First-principles data

the cubic perovskite KO3Pa (210) surface was studied in r2SCAN, where its γ_surf equals 1.1 J/m2.

monoclinic Ca2Ge3O8 (No. 12) was studied in r2SCAN, where its largest eigenvalue of κ_lat (r2SCAN, phonon BTE, T = 300 K) equals 10.00 W m-1 K-1.